r2SCAN meta-GGA gives rhombohedral ordered Ba0.5Sr0.5O in R-3m, rhombohedral a crystal density of 5.57 g/cm³, a decomposition energy ΔEd (compound minus competing phases) of 23 meV atom⁻¹ and a cohesive energy per atom of 5.22 eV per atom.

r2SCAN meta-GGA predicts that orthorhombic Ag2S3 in Fdd2, orthorhombic has a crystal density of 4.39 g/cm³, a decomposition energy ΔEd (compound minus competing phases) of 85 meV atom⁻¹ and a cohesive energy per atom of 2.92 eV per atom.

r²SCAN+rVV10 predicts that LaLuSe3 in Cmcm has a crystal density of 6.93 g/cm³, a decomposition energy ΔEd (compound minus competing phases) of -10 meV atom⁻¹ and a cohesive energy per atom of 5.63 eV per atom.

r2SCAN meta-GGA gives orthorhombic Cu12Ga3Ge in Pmm2, orthorhombic a crystal density of 8.89 g/cm³, a decomposition energy ΔEd (compound minus competing phases) of 7 meV atom⁻¹, a cohesive energy per atom of 3.77 eV per atom and a total DOS at the Fermi energy of 0.29 per eV per atom.